formula & symmetry & case & theory & remark & result \\
\hline
K2TlLi3I3Br3 & Cm & - & rev-vdW-DF2 & doubtful: it includes the strain energy of another functional's geometry & formation energy per atom -1.58 eV/atom \\
Cr2SiTe6 & P-3m1 & Al_{Cr} center, Al doping level: 12.5% & rev-vdW-DF2 & - & a 3.841 Å; unit cell dimension c 18.32 Å; mean dopant–neighbour distance over the 6 closest atoms 2.764 Å; volume change per atom 0.329 % \\
BaIr2P2 & I4/mmm & As_{P} center, As doping level: 10% & GGA-PBEsol & - & a 3.950 Å; unit cell dimension c 12.54 Å; mean dopant–neighbour distance over the 4 closest atoms 2.491 Å; volume change per atom 0.678 % \\
wurtzite MgSe & P63mc & (11-20) surface, 4.2 Å film & PBEsol+D3 & - & ionisation energy 6.41 eV \\